Computed values

| formula | symmetry | system | method | remark | result |
|---|---|---|---|---|---|
| V10InGa | C2/m | -1% biaxial strain in the (100) plane | DFT-PBEsol | without LO-TO splitting | ω_max(Γ) 335 cm^-1 |
| La3As2S | Immm, No. 71 | - | SevenNet-0 (machine-learned potential) | - | enthalpy of formation -1.80 eV per atom |
| MgZn2S3 | P3m1, No. 156 | on the lattice of MgCd2S3 | CAM-B3LYP | without LO-TO splitting | ω_max(Γ) 338 cm^-1 |
| Fr2AgAsCl6 | Fm-3m | +2.4% biaxial strain in the (001) plane, other dimensions held | DFT-PBEsol | - | computed smallest direct gap 2.231 eV |
| CoCu | Amm2, No. 38 | - | MACE-MPA-0 (machine-learned potential) | - | lowest ω_opt(Γ) (< 0 if imaginary) 116.0 cm^-1 |
| NaLuSe2 | R-3m | - | DFT-r2SCAN | - | cell volume per atom 24.5 A^3/atom |
| ScCdGa | P-6m2, No. 187 | on the lattice of ScAgGa | vdW-DF2 | - | D(E) averaged from about 0.2 eV below to about 0.2 eV above EF 0.710 states/eV per atom; average electron speed at the Fermi level 4.314 10⁵ m/s |
| MgCrCl6 | R-3, No. 148 | - | PBEsol+U | - | computed band gap Eg 0.00 eV |
| Cs6OPo2 | P-3m1, No. 164 | - | r2SCAN+D3(BJ)-ATM | without LO-TO splitting | ω_max(Γ) 218 cm^-1 |
| Rb2GeAs2 | Ibam, No. 72 | - | DFT-PBEsol | - | Debye temperature derived from elastic moduli 157.0 K |
| Sn3InO | Pm-3m, No. 221 | -2% biaxial strain in the (001) plane | DFT (LDA) | - | lowest ω_opt(Γ) (< 0 if imaginary) -184.0 cm^-1 |
| K2NaRhH6 | P-3m1, No. 164 | - | DFT-HSE06 | - | cell volume per atom 16.8 A^3/atom |